bare cubic TaN(100), distorted, surface Ta atom (bonded to 5 N, and to Si of the adsorbate; 0.6 Å below the adsorbate-free surface's top heavy atom) beside reacted SiMe3(NHSiMe3) (split into C3H10NSi (on Ta) and C3H9Si (on Ta)), coverage 0.65 per nm² by PBEsol ΔSCF on r2SCAN+rVV10 geometries (remark: its lab check passed, but had no case like this; the thin slab distorts; the surface is metastable, as it has a lower form; the slab is probably too thin, so it may be 0.4 eV off; its calibration, in a metal, may not carry over; other products may be lower) => Ta 4f7/2 binding energy (referenced to the Fermi level, calibrated to one measured line) 23.47 eV